r²SCAN+rVV10 gives an inhibitor layer of isopropanol (bound by iPrOH + OH* → C3H7O* + H2O) on OH-terminated amorphous Al₂O₃ (7.2 OH nm⁻²) (1.11 nm² cell, 0.9 molecules per nm²) (remark: one patch of a glass that a learned potential made; the slab has a lower form) a highest occupied state of the slab referenced to the vacuum level of -6.60 eV and a LUMO energy of the slab relative to the vacuum level of -1.97 eV. r²SCAN+rVV10 predicts that the etch step (*Si)Ge(OH)3 + H2O(g) → *SiH + Ge(OH)4(g) (H2O breaking the last Ge-Si back bond) on Si(111) terminated with one H per outermost Si atom (1.15 nm² cell) (remark: not checked against measurements) has an adsorption energy before reaction (negative if bound) of -0.50 eV, an energy change of reaction, separated reactants to products after desorption of 0.21 eV, a final-state energy before desorption, relative to the separated reactants of -0.03 eV and a desorption energy (E_des) of the gas-phase product of 0.25 eV.